Q: What does DFT (PBEsol) give for CsCl-type MgRh (Pm-3m)?
A: The total magnetic moment per atom is 0.00 μB per atom.

Task: estimate the DFT (r2SCAN) result for Ca3Al2P4 (C2/c).
Answer: average volume per atom 22.3 Å³/atom

Q: What does DFT (r2SCAN) give for BaRh2B2 (I4/mmm)?
A: The mass density is 6.93 g/cm³, the energy above the convex hull of competing phases is -62 meV atom⁻¹, the cohesion energy is 5.64 eV per atom and the Fermi-level density of states is 0.22 per eV per atom.

Task: estimate the band-to-band tunnelling in the simulated diode, from HSE06-matched PBE bands result for Al₄AsSb₃ with a thickness of 1.4 µm and a doping concentration of 1 × 10¹⁵ cm⁻³ (remark: an upper limit).
Answer: log₁₀ tunnelling current density at breakdown -20 A/cm²

Task: estimate the DFT (r2SCAN) result for BaGeCl₄ (C2/c).
Answer: STH binding energy 0.86 eV and STH level depth 2.28 eV

Q: What does r2SCAN+rVV10 give for CsHf3Sb2 (P4/mmm)?
A: The total magnetic moment per atom is 0.00 μB per atom.

Q: What does our DFT code (LDA, rigid bands) give for F|Si3|CN at +2% strain with 20×10¹² electrons per cm²?
A: The bandgap Stark shift is 12 meV, the gate bias voltage is 0.283 V and the CET is 1.83 nm.

Q: What does DFT (PBE) give for the (0001) surface of W₄KP₅ (P6₃/mmc)?
A: The work function is 2.01 eV.

Task: estimate the DFT (r2SCAN) result for Bi₂Pb₂Ca₃O₁₂ (R3̄).
Answer: calculated bandgap energy 1.74 eV

Task: estimate the VASP (LDA) result for the Ge junction formed by driving in P from a 60 nm, 1×10²⁰ cm⁻³ doped layer into a background of 1×10¹⁶ cm⁻³ Ga at 750 °C for 0.3 s.
Answer: activated dopant concentration at the surface 5.64 10¹⁹ cm⁻³

Task: estimate the DFT (r2SCAN) result for Ni5Al3Si7 (I-4m2).
Answer: calculated bandgap energy 0.00 eV

Q: What does DFT (r2SCAN) give for the (101̄2) surface of 4H hexagonal Ag?
A: The work function is 4.25 eV.
Measurements on Ag (phase not stated) find a work function of 4.64 eV (one particular crystal face).